Simulation summary

bare rutile-phase SnO₂(110) slab, top Sn atom (originally bonded to 5 O) carrying 1 OiPr (the surface has 1 H on its O atoms), surface unit cell of 1.29 nm² / r2SCAN+rVV10 (remark: a state may be metastable; sensitive to the slab's thickness) / Sn Bader charge: 2.59 e / total Bader charge on the ligands: -0.59 e / displacement of the Sn atom away from the surface: 0.21 Å / shortest bond length between the Sn atom and the surface: 2.07 Å / number of bonds anchoring the tin atom to the surface that remain: 5
H-terminated diamond(110), neutral Sn atom on C's site, surface cell area 1.07 nm² / r2SCAN+rVV10 (remark: includes a rearrangement of the surface) / Sn Bader charge, top atomic layer: 1.50 e / Bader atomic charge of Sn in layer 2: 1.76 e / Bader charge of Sn in the third atomic layer: 1.77 e / net atomic charge of Sn from Bader analysis, fourth atomic layer: 1.77 e